First-principles data

According to DFT-HSE06, monoclinic InPaO$_{4}$ (C2/c, No. 15) has a theoretical E$_{g}$ of 4.56 eV.
At the DFT-r2SCAN level, monoclinic LaYTiO$_{5}$ (P2$_{1}$/c, No. 14) shows a heat of formation of -3.65 eV/atom.
According to PBEsol+DMFT at 600 K with a fixed double counting, La2FeNiSi2 (P4/nmm) (double counting: fixed, kelvin: 600) has a relative DMFT spectral weight of the magnetic ions at the poorer gap edge (taken as 0 for no gap or a gap set by a wide band) of 0.00 %.
According to DFT-r2SCAN, trigonal ZnMo$_{2}$O$_{5}$ (P3m1, No. 156) has a heat of formation of -2.00 eV/atom.
At the DFT-PBEsol level, rhombohedral Mg$_{5}$Nb$_{3}$O$_{12}$ (R3c, No. 161) shows a bulk modulus K of 160 GPa.
At the r2SCAN+U level, monoclinic Mn$_{3}$F$_{8}$ (P2$_{1}$/c, No. 14) shows a net magnetization of 1.18 μB/atom.
According to DFT-r2SCAN, tetragonal Ba$_{2}$CuZrN$_{3}$ (P4mm, No. 99) has a heat of formation of -1.04 eV/atom.
According to r2SCAN+rVV10, the (310) surface of PbSn3Te4 (Pm-3m) has a γ$_{surf}$ of 0.37 J/m².
At the DFT-r2SCAN level, cubic perovskite BaNbO3 (Pm-3m) shows a heat of formation of -3.12 eV/atom.
According to DFT-r2SCAN, PtAu2O5 (P2/m) (remark: the magnetic order is undecided) has a max. atomic moment of 0.22 Bohr magnetons, a J$_{s}$ of 0.07 T, an abs(P(E$_{F}$)) of 37 % and an energy change from FM to the most stable non-FM ordering of 2 meV per magnetic atom.
According to DFT-r2SCAN, ZnZrO3 (Pc) has a heat of formation of -2.88 eV/atom.
At the DFT-r2SCAN level, trigonal Ti$_{5}$MoC$_{2}$N$_{4}$ (P-3m1, No. 164) shows a cell volume per atom of 9.7 Å³ per atom.
According to DFT-PBEsol, tetragonal La$_{2}$BiCoTiN$_{3}$ (P4/nmm, No. 129) has a bulk modulus K of 112 GPa.
At the DFT-r2SCAN level, Ti3SiN2 (P63/mmc) shows a cell volume per atom of 11.3 Å³ per atom.
According to DFT-r2SCAN, orthorhombic GaOsO$_{4}$ (Cmmm, No. 65) has a max. atomic moment of 0.43 Bohr magnetons, a J$_{s}$ of 0.00 T and an energy change from FM to the most stable non-FM ordering of -9 meV per magnetic atom.
According to r2SCAN+U+rVV10, triclinic CuZn$_{9}$O$_{10}$ (P1, No. 1) has a bulk modulus K of 151 GPa.
At the DFT-r2SCAN level, TaGa2Ge2 (P42/m) shows a net magnetization of 0.00 μB/atom.
At the DFT-r2SCAN level, cubic Ba$_{2}$MgTeO$_{6}$ (Fm-3m, No. 225) shows a modulus of rigidity (G) of 80 GPa and an elastic modulus of 198 GPa.
According to DFT-r2SCAN, the (120) facet of tetragonal Co$_{4}$Rh (I4/m, No. 87) has a γ$_{surf}$ of 2.50 J/m².
According to DFT-r2SCAN, MnScZrS4 (Imma) has a modulus of rigidity (G) of 27 GPa and an elastic modulus of 74 GPa.
At the DFT-r2SCAN level, tetragonal titanium(IV) oxide (P4$_{2}$/nnm, No. 134) shows an ion-clamped dielectric constant (r²SCAN) of 3.64. Experiment gives TiO2 (rutile, P42/mnm) an electronic permittivity of 7.37 (weighted mean over directions).
According to DFT-r2SCAN, CaNb2O4 (Pbcm) (element: Li) has an interstitial lithium storage capacity of 46 mAh/g.
According to r2SCAN+rVV10, rhombohedral Mg$_{3}$Rh$_{2}$Sb$_{4}$ (R3, No. 146) has a heat of formation of -0.43 eV/atom.
According to DFT-r2SCAN, triclinic YScZrO$_{5}$ (P-1, No. 2) has a heat of formation of -3.81 eV/atom.
At the r2SCAN+rVV10 level, orthorhombic hafnium dinitrate oxide (Pnma, No. 62) shows a density ρ of 4.23 g/cc, a ΔE vs. competing phases of 20 meV per atom and a cohesive energy (E$_{coh}$) of 4.93 eV/atom.
According to r2SCAN+rVV10, triclinic PdIn$_{2}$SiSe$_{6}$ (P-1, No. 2) has a cell volume per atom of 25.3 Å³ per atom.
According to r2SCAN+rVV10, GaP3N6 (P1) has a heat of formation of -0.57 eV/atom.
At the r2SCAN+U level, the (011) facet of orthorhombic TiV$_{2}$O$_{4}$ (Imma, No. 74) shows a γ$_{surf}$ of 1.58 J/m².
According to r2SCAN+rVV10, TaNb2Te5 (C2221) has a heat of formation of -0.48 eV/atom.
At the r2SCAN+rVV10 level, monoclinic NiScAlS$_{4}$ (Cm, No. 8) shows a density ρ of 3.50 g/cc, a ΔE vs. competing phases of 76 meV per atom and a cohesive energy (E$_{coh}$) of 4.91 eV/atom.
At the r2SCAN+DMFT at 600 K with a fixed double counting level, orthorhombic Nb$_{3}$CrMn$_{2}$Si$_{3}$ (Amm2, No. 38) (double counting: fixed, bands: r2scan, kelvin: 600) shows a relative DMFT spectral weight of the magnetic ions at the poorer gap edge (taken as 0 for no gap or a gap set by a wide band) of 0.00 %.
According to DFT-PBEsol, tetragonal La$_{2}$PdGe$_{2}$ (I4$_{1}$md, No. 109) has a density ρ of 7.38 g/cc and an electronic DOS g(E$_{F}$) of 0.75 per eV per atom.